DFT results

DFT-LDA gives V2FePt5 intermetallic in P-4m2 (remark: doubtful) a density of states within about 0.2 eV of the Fermi energy of 0.950 states/eV per atom, a spin polarization ratio near the Fermi energy of -45.90 % and a largest on-site spin moment of 2.260 μB. AM05 predicts that FeCoNi2 in I4/mmm has a density of states within about 0.2 eV of the Fermi energy of 0.729 states/eV per atom, a mean carrier speed at the Fermi energy of 3.184 10⁵ m/s, a spin polarization ratio near the Fermi energy of -57.22 % and a largest on-site spin moment of 2.691 μB. v2-sregTM predicts that Co4PtPd2Ni3 intermetallic in P4mm (at 15 GPa) has a density of states within about 0.2 eV of the Fermi energy of 0.967 states/eV per atom, a spin polarization ratio near the Fermi energy of -63.97 % and a largest on-site spin moment of 1.840 μB. r2SCAN meta-GGA gives PdNi3GeSi3 in R3 (+2% uniaxial strain parallel to [11-20]) a density of states within about 0.2 eV of the Fermi energy of 0.326 states/eV per atom, a strain energy Es of 1.439 meV per atom and a uniaxial normal stress (compression negative) of 1.757 GPa. DFT-LDA gives L10 NiFe in P4/mmm (+2.25% uniaxial strain parallel to [110]) a density of states within about 0.2 eV of the Fermi energy of 0.813 states/eV per atom, a mean carrier speed at the Fermi energy of 3.672 10⁵ m/s, a spin polarization ratio near the Fermi energy of -1.62 %, a largest on-site spin moment of 2.296 μB, a strain energy Es of 2.451 meV per atom and a uniaxial normal stress (compression negative) of 3.575 GPa. In experiments on unstrained Fe0.5Ni0.5 (alloy, Fm-3m), the ordered moment is 2.6 μB (for Fe, neutron diffraction and magnetometry). HSE06 hybrid DFT gives A15 V3Pt in Pm-3n a density of states within about 0.2 eV of the Fermi energy of 1.028 states/eV per atom, a Hill shear modulus of 122.8 GPa, an aggregate Young's modulus Y (VRH) of 316.6 GPa, an elastic stiffness c11 of 476.5 GPa, an elastic stiffness c12 of 136.4 GPa and an elastic stiffness c44 of 98.61 GPa. optB88-vdW gives In2Al2NAs3 in Amm2 (shear strain of +4.5% between the [100] and [001] directions) (remark: doubtful: the average over energy may be far from the value at the Fermi level itself, and can even change the other way) a density of states within about 0.2 eV of the Fermi energy of 0.137 states/eV per atom. optB86b-vdW predicts that RhCo6Al intermetallic in P-6m2 has a density of states within about 0.2 eV of the Fermi energy of 1.307 states/eV per atom, a spin polarization ratio near the Fermi energy of -51.27 % and a largest on-site spin moment of 1.451 μB. TPSS gives MnIrCoSn intermetallic in F-43m a density of states within about 0.2 eV of the Fermi energy of 0.281 states/eV per atom, a mean carrier speed at the Fermi energy of 5.974 10⁵ m/s, a spin polarization ratio near the Fermi energy of 83.89 % and a largest on-site spin moment of 3.419 μB. DFT (PBEsol) predicts that Mn4GaGe3 in R3 has a density of states within about 0.2 eV of the Fermi energy of 0.818 states/eV per atom, a spin polarization ratio near the Fermi energy of 15.64 % and a largest on-site spin moment of 1.736 μB. DFT-LDA gives AuPTe in Cm (remark: doubtful: the k-mesh, or the interpolation on it, may be too coarse) a density of states within about 0.2 eV of the Fermi energy of 0.311 states/eV per atom. DFT (PBEsol) gives ScTa5 intermetallic in P-62m (at 1 GPa) a density of states within about 0.2 eV of the Fermi energy of 1.278 states/eV per atom and a H − H(Cm) of 66.12 meV per atom. HSE03 gives Ni2Cu4Al intermetallic in R3m a density of states within about 0.2 eV of the Fermi energy of 0.294 states/eV per atom and a largest on-site spin moment of 1.087 μB. r2SCAN meta-GGA predicts that Y3CoZn2 in P4/mmm (remark: doubtful) has a density of states within about 0.2 eV of the Fermi energy of 0.635 states/eV per atom. DFT (PBEsol) gives Nb2Fe3Ni intermetallic in R-3m (120° spin configuration) (remark: doubtful) a density of states within about 0.2 eV of the Fermi energy of 1.581 states/eV per atom. DFT (PBEsol) predicts that RuGeO4 in Cmmm (remark: doubtful: the average over energy may be far from the value at the Fermi level itself, and can even change the other way) has a density of states within about 0.2 eV of the Fermi energy of 0.515 states/eV per atom. BEEF-vdW gives WMn4 intermetallic in I4/m a density of states within about 0.2 eV of the Fermi energy of 1.181 states/eV per atom, a spin polarization ratio near the Fermi energy of 46.23 % and a largest on-site spin moment of 1.312 μB. r2SCAN+D3(BJ) predicts that Zr2TaS5Te in Cm (biaxially strained by -0.5% in the (001) plane) (remark: doubtful) has a density of states within about 0.2 eV of the Fermi energy of 0.396 states/eV per atom. DFT (PBEsol) predicts that SrAuAl2Ge in I4mm (at 1 GPa) has a density of states within about 0.2 eV of the Fermi energy of 0.248 states/eV per atom. HSE06 hybrid DFT predicts that RhNi3Ag2 intermetallic in Amm2 has a density of states within about 0.2 eV of the Fermi energy of 0.276 states/eV per atom, a spin polarization ratio near the Fermi energy of -19.89 % and a largest on-site spin moment of 1.006 μB. r2SCAN meta-GGA gives MnB4 (manganese tetraboride) in Pnnm (-1.5% uniaxial strain parallel to [001]) a density of states within about 0.2 eV of the Fermi energy of 0.140 states/eV per atom, a spin polarization ratio near the Fermi energy of 11.22 % and a largest on-site spin moment of 0.734 μB. OFR2 gives A15 Ta3Au in Pm-3n (-1% biaxial strain in the (111) plane) a density of states within about 0.2 eV of the Fermi energy of 1.430 states/eV per atom. r2SCAN meta-GGA gives manganese gold fluoride (MnAuF6) in R-3 a density of states within about 0.2 eV of the Fermi energy of 0.414 states/eV per atom, a spin polarization ratio near the Fermi energy of -100 % and a largest on-site spin moment of 2.782 μB. optB88-vdW gives Ti5Al2C3 MAX phase (+2% biaxial strain in (11-20), no Poisson relaxation) a density of states within about 0.2 eV of the Fermi energy of 0.352 states/eV per atom. DFT (PBEsol) predicts that IrRu7 in Fm-3m (+0.75% shear strain between [110] and [001]) has a density of states within about 0.2 eV of the Fermi energy of 0.979 states/eV per atom, a strain energy Es of 0.667 meV per atom and a shearing stress (τ) of 2.091 GPa. BEEF-vdW gives Mo2Co intermetallic in I4/mcm (-2.25% uniaxial strain parallel to [110]) a density of states within about 0.2 eV of the Fermi energy of 1.139 states/eV per atom. mBEEF predicts that Pd4CuIn5 intermetallic in P3m1 (+2% biaxial strain in (0001), no Poisson relaxation) has a density of states within about 0.2 eV of the Fermi energy of 0.427 states/eV per atom. DFT (PBEsol) gives CdHg4Se2Te3 in C2/m (at 3 GPa) a density of states within about 0.2 eV of the Fermi energy of 0.477 states/eV per atom. DFT-LDA predicts that Ti2VS2Se4 in P3m1 (cell parameters taken from Nb2VS2Se4) has a density of states within about 0.2 eV of the Fermi energy of 0.491 states/eV per atom, a spin polarization ratio near the Fermi energy of -23.36 % and a largest on-site spin moment of 0.401 μB. HISS gives MgNbCu2 in Fm-3m a density of states within about 0.2 eV of the Fermi energy of 0.415 states/eV per atom, a mean carrier speed at the Fermi energy of 5.640 10⁵ m/s, a Hill shear modulus of 62.00 GPa, an aggregate Young's modulus Y (VRH) of 160.4 GPa, an elastic stiffness c11 of 179.6 GPa and an elastic stiffness c12 of 105.0 GPa. BEEF-vdW predicts that Nb4Zn intermetallic in Fmmm (cell parameters taken from Nb4Au) has a density of states within about 0.2 eV of the Fermi energy of 0.977 states/eV per atom. r2SCAN meta-GGA predicts that molybdenum chromium germanide (MoCr2Ge) in Ama2 (biaxially strained by -2% in the (010) plane) has a density of states within about 0.2 eV of the Fermi energy of 0.637 states/eV per atom and a mean in-plane stress (negative in compression) of -9.917 GPa.